DFT results

SiO2/Si0.75Ge0.25(001) system with the in-plane lattice parameter fixed to that of Si, Ge atom (bonded to 1 H at 1.67 Å, 2 Si at 2.37 Å and 1 Ge at 2.41 Å; bonded to the added H; 5.9 Å into the Si0.75Ge0.25 from the interface) at interstitial H (charge +1; 6.8 Å into the Si0.75Ge0.25 from the interface) in a stack by HSE06 (remark: one small model of the interface; the alloy is an ordered stand-in) → ground-state IAO charge of Ge 0.17 e